Computed values

Calculations on a monoclinic SrO₂(010) slab in C2/c (7.6 Å slab) with r2SCAN+rVV10 yield a specific surface energy of 1.26 J m-2.
Calculations on orthorhombic Mg₂Sc₂Ti in Fmmm with DFT-r2SCAN yield a cell volume per atom of 22.1 Å^3/atom.